DFT results

According to DFT-PBE, HgZnTe2 [Pmc21] has a net magnetization of 0.00 Bohr magnetons per atom.